r²SCAN+rVV10 run on C2H4CuN8O2(10-1) surface (No. 2), terminated by H over N, from the bulk band edges finished: electron affinity (EA) = 5.15 eV